DFT results

non-crystalline InGaZnO₄, O atom (bonded to 3 In; 2.95 Å from the defect) at interstitial H (charge -1; as H on metal; nearest metals Zn at 1.6 Å, In at 1.9 Å, Zn at 2.5 Å, Ga at 3.5 Å and Ga at 3.5 Å) by r2SCAN (remark: not checked against measurements; a learned potential made the glass; usually not the lowest form at this charge; without the cell's charged background, about 0.2 eV higher per unit of positive charge; with the core hole its sign may differ) -> initial-state contribution to the O 1s binding energy shift from the average over O atoms in the defect-free film -0.32 eV, O 1s BE shift (initial state only, same atom, defective minus pristine) -0.21 eV
amorphous In-Ga-Zn-O (In:Ga:Zn = 2:3:1), O atom (bonded to 2 In and 1 Ga; 2.57 Å from the defect) at an O vacancy with one H 5.5 Å away (charge +1; as H on metal; the missing O was bonded to 1 In and 2 Ga; the metals nearest to the vacant site are Ga at 1.8 Å, Ga at 2.1 Å, In at 2.3 Å, Ga at 2.8 Å and Ga at 3.3 Å) by r2SCAN (remark: not checked against measurements; a learned potential made the glass; without the cell's charged background, about 0.2 eV higher per unit of positive charge; with the core hole its sign may differ) -> initial-state contribution to the O 1s binding energy shift from the average over O atoms in the defect-free film -0.31 eV, O 1s BE shift (initial state only, same atom, defective minus pristine) 0.23 eV
amorphous indium gallium oxide with an atomic In:Ga ratio of 1:2, O atom (bonded to 2 In and 1 Ga; 2.67 Å from the defect) at interstitial H (charge -1; as a hydroxyl; nearest metals Ga at 2.5 Å, In at 2.6 Å, Ga at 2.8 Å, In at 2.9 Å and Ga at 2.9 Å) by r2SCAN (remark: not checked against measurements; a learned potential made the glass; metals trap two of the electrons, and in HSE06 such forms are almost never as stable as charge +1; includes a lasting rearrangement of the glass; without the cell's charged background, about 0.2 eV higher per unit of positive charge; with the core hole its sign may differ) -> initial-state contribution to the O 1s binding energy shift from the average over O atoms in the defect-free film 0.10 eV, O 1s BE shift (initial state only, same atom, defective minus pristine) 0.68 eV
amorphous In-Ga-Zn-O (In:Ga:Zn = 3:1:1), O atom (bonded to 2 In and 1 Zn; 3.43 Å from the defect) at an O vacancy holding two H (charge +2; as one H on metal and a hydroxyl; the missing O was bonded to 1 In and 2 Ga; nearest metals Ga at 1.9 Å, Ga at 2.2 Å, In at 2.8 Å, In at 3.4 Å and In at 3.5 Å) by r2SCAN (remark: not checked against measurements; a learned potential made the glass; without the cell's charged background, about 0.2 eV higher per unit of positive charge; with the core hole its sign may differ) -> initial-state contribution to the O 1s binding energy shift from the average over O atoms in the defect-free film -0.21 eV, O 1s BE shift (initial state only, same atom, defective minus pristine) 0.03 eV
amorphous gallium zinc oxide with an atomic Ga:Zn ratio of 2:1, O atom (of a hydroxyl; neighbours Ga at 1.86 Å (which has 3 O), Zn at 2.05 Å (4 O); H at 1.005 Å; 1.01 Å from the defect) at an O vacancy holding two H (charge +2; as one H on metal and a hydroxyl; the missing O was bonded to 2 Ga and 2 Zn; nearest metals Ga at 1.7 Å, Ga at 2.3 Å, Zn at 2.4 Å, Zn at 2.5 Å and Ga at 3.5 Å) by r2SCAN (remark: not checked against measurements; a learned potential made the glass; without the cell's charged background, about 0.2 eV higher per unit of positive charge; with the core hole its sign may differ) -> initial-state contribution to the O 1s binding energy shift from the average over O atoms in the defect-free film 0.26 eV, O 1s BE shift (initial state only, same atom, defective minus pristine) 0.53 eV
amorphous In2O3, O atom (bonded to 4 In; 3.13 Å from the defect) (the lower in shift of 2 such) at interstitial H (charge -1; as a hydroxyl; nearest metals In at 2.5 Å, In at 2.6 Å, In at 2.7 Å, In at 2.9 Å and In at 3.0 Å) by r2SCAN (remark: not checked against measurements; a learned potential made the glass; it may ionize in a larger cell; metals trap two of the electrons, and in HSE06 such forms are almost never as stable as charge +1; without the cell's charged background, about 0.2 eV higher per unit of positive charge; with the core hole its sign may differ) -> initial-state contribution to the O 1s binding energy shift from the average over O atoms in the defect-free film -0.25 eV, O 1s BE shift (initial state only, same atom, defective minus pristine) 0.02 eV
amorphous indium zinc oxide with an atomic In:Zn ratio of 5:1, O atom (bonded to 3 In; 3.68 Å from the defect) at an O vacancy with one H 3.4 Å away (charge -1; as H on metal; the missing O was bonded to 3 In and 1 Zn; the metals nearest to the vacant site are In at 1.7 Å, In at 2.0 Å, In at 2.4 Å, In at 2.5 Å and Zn at 3.7 Å) by r2SCAN (remark: not checked against measurements; a learned potential made the glass; the structure isn't a minimum in HSE06; it may ionize in a larger cell; metals trap two of the electrons, and in HSE06 such forms are almost never as stable as charge +1; without the cell's charged background, about 0.2 eV higher per unit of positive charge; with the core hole its sign may differ) -> initial-state contribution to the O 1s binding energy shift from the average over O atoms in the defect-free film -0.36 eV, O 1s BE shift (initial state only, same atom, defective minus pristine) 0.04 eV
amorphous indium gallium oxide with an atomic In:Ga ratio of 1:5, O atom (bonded to 1 In and 2 Ga; 2.56 Å from the defect) at an O vacancy (charge +2; the missing O was bonded to 1 In and 2 Ga; nearest metals Ga at 2.1 Å, Ga at 2.4 Å, In at 2.5 Å, Ga at 3.6 Å and Ga at 3.6 Å) by r2SCAN (remark: not checked against measurements; a learned potential made the glass; includes a lasting rearrangement of the glass; without the cell's charged background, about 0.2 eV higher per unit of positive charge; with the core hole its sign may differ) -> initial-state contribution to the O 1s binding energy shift from the average over O atoms in the defect-free film -0.23 eV, O 1s BE shift (initial state only, same atom, defective minus pristine) -0.14 eV
amorphous In-Ga-Zn-O (In:Ga:Zn = 2:1:3), O atom (bonded to 1 Ga and 3 Zn; 3.28 Å from the defect) at an O vacancy (charge 0; the missing O was bonded to 3 In; nearest metals In at 1.9 Å, In at 2.0 Å, In at 2.6 Å, Ga at 2.7 Å and Ga at 3.2 Å) by r2SCAN (remark: not checked against measurements; a learned potential made the glass; with the core hole its sign may differ) -> initial-state contribution to the O 1s binding energy shift from the average over O atoms in the defect-free film 0.01 eV, O 1s BE shift (initial state only, same atom, defective minus pristine) 0.06 eV
amorphous gallium zinc oxide with an atomic Ga:Zn ratio of 5:1, O atom (bonded to 3 Ga; 3.74 Å from the defect) at an O vacancy with two H 2.7 and 4.2 Å away (charge +2; as one H on metal and a hydroxyl; the missing O was bonded to 3 Ga; the metals nearest to the vacant site are Ga at 2.0 Å, Ga at 2.1 Å, Ga at 2.4 Å, Ga at 2.8 Å and Ga at 3.4 Å) by r2SCAN (remark: not checked against measurements; a learned potential made the glass; without the cell's charged background, about 0.2 eV higher per unit of positive charge; with the core hole its sign may differ) -> initial-state contribution to the O 1s binding energy shift from the average over O atoms in the defect-free film 1.25 eV, O 1s BE shift (initial state only, same atom, defective minus pristine) 0.37 eV
amorphous In-Ga-Zn-O (In:Ga:Zn = 4:1:1), O atom (bonded to 4 In; 3.28 Å from the defect) at an O vacancy holding one H (charge -1; as H on metal; the missing O was bonded to 3 In and 1 Zn; nearest metals In at 1.9 Å, Zn at 2.2 Å, In at 2.3 Å, In at 2.5 Å and Ga at 3.2 Å) by r2SCAN (remark: not checked against measurements; a learned potential made the glass; it may ionize in a larger cell; metals trap two of the electrons, and in HSE06 such forms are almost never as stable as charge +1; without the cell's charged background, about 0.2 eV higher per unit of positive charge; with the core hole its sign may differ) -> initial-state contribution to the O 1s binding energy shift from the average over O atoms in the defect-free film -0.12 eV, O 1s BE shift (initial state only, same atom, defective minus pristine) -0.11 eV
amorphous In-Ga-Zn-O (In:Ga:Zn = 1:4:1), O atom (bonded to 1 In and 2 Ga; 2.83 Å from the defect) at an O vacancy holding one H (charge +1; as H on metal; the missing O was bonded to 1 In and 3 Ga; nearest metals Ga at 1.9 Å, Ga at 2.1 Å, Ga at 2.5 Å, In at 2.5 Å and Ga at 3.2 Å) by r2SCAN (remark: not checked against measurements; a learned potential made the glass; without the cell's charged background, about 0.2 eV higher per unit of positive charge; with the core hole its sign may differ) -> initial-state contribution to the O 1s binding energy shift from the average over O atoms in the defect-free film 0.38 eV, O 1s BE shift (initial state only, same atom, defective minus pristine) -0.10 eV
amorphous indium gallium oxide with an atomic In:Ga ratio of 2:1, O atom (neighbours Ga at 1.98 Å (which has 4 O), Ga at 2.16 Å (6 O), In at 2.19 Å (6 O), In at 2.24 Å (5 O); 2.29 Å from the defect) at an O vacancy holding one H (charge +1; as H on metal; the missing O was bonded to 1 In and 2 Ga; nearest metals Ga at 1.8 Å, Ga at 2.0 Å, In at 2.6 Å, In at 3.3 Å and In at 3.3 Å) by r2SCAN (remark: not checked against measurements; a learned potential made the glass; without the cell's charged background, about 0.2 eV higher per unit of positive charge; with the core hole its sign may differ) -> initial-state contribution to the O 1s binding energy shift from the average over O atoms in the defect-free film 0.69 eV, O 1s BE shift (initial state only, same atom, defective minus pristine) 0.26 eV
amorphous In-Ga-Zn oxide (In:Ga:Zn = 10:1:1), O atom (bonded to 2 In, 1 Ga and 1 Zn; 3.15 Å from the defect) at interstitial H (charge +1; as a hydroxyl; nearest metals Zn at 2.5 Å, In at 2.8 Å, In at 2.9 Å, In at 2.9 Å and In at 3.0 Å) by r2SCAN (remark: not checked against measurements; a learned potential made the glass; without the cell's charged background, about 0.2 eV higher per unit of positive charge; with the core hole its sign may differ) -> initial-state contribution to the O 1s binding energy shift from the average over O atoms in the defect-free film 0.95 eV, O 1s BE shift (initial state only, same atom, defective minus pristine) -0.04 eV
amorphous In-Ga-Zn-O (In:Ga:Zn = 1:3:6), O atom (bonded to 1 Ga and 2 Zn; 3.37 Å from the defect) at an O vacancy holding one H (charge +1; as H on metal; the missing O was bonded to 1 Ga and 3 Zn; nearest metals Ga at 1.7 Å, Zn at 2.0 Å, Zn at 2.1 Å, Zn at 2.6 Å and Zn at 3.4 Å) by r2SCAN (remark: not checked against measurements; a learned potential made the glass; without the cell's charged background, about 0.2 eV higher per unit of positive charge; with the core hole its sign may differ) -> initial-state contribution to the O 1s binding energy shift from the average over O atoms in the defect-free film -0.23 eV, O 1s BE shift (initial state only, same atom, defective minus pristine) -0.01 eV
amorphous In-Ga-Zn-O (In:Ga:Zn = 1:1:2), O atom (bonded to 1 In, 1 Ga and 2 Zn; 3.20 Å from the defect) at an O vacancy (charge 0; the missing O was bonded to 2 In and 2 Zn; nearest metals Zn at 1.6 Å, In at 1.9 Å, In at 2.4 Å, Zn at 2.6 Å and Ga at 3.3 Å) by r2SCAN (remark: not checked against measurements; a learned potential made the glass; with the core hole its sign may differ) -> initial-state contribution to the O 1s binding energy shift from the average over O atoms in the defect-free film 0.53 eV, O 1s BE shift (initial state only, same atom, defective minus pristine) 0.06 eV
amorphous In-Ga-Zn-O (In:Ga:Zn = 2:1:1), O atom (bonded to 2 In and 1 Ga; 2.85 Å from the defect) at an O vacancy (charge 0; the missing O was bonded to 1 In, 2 Ga and 1 Zn; nearest metals Ga at 1.6 Å, Ga at 1.6 Å, In at 2.2 Å, Zn at 2.4 Å and In at 3.7 Å) by r2SCAN (remark: not checked against measurements; a learned potential made the glass; with the core hole its sign may differ) -> initial-state contribution to the O 1s binding energy shift from the average over O atoms in the defect-free film -0.35 eV, O 1s BE shift (initial state only, same atom, defective minus pristine) 0.10 eV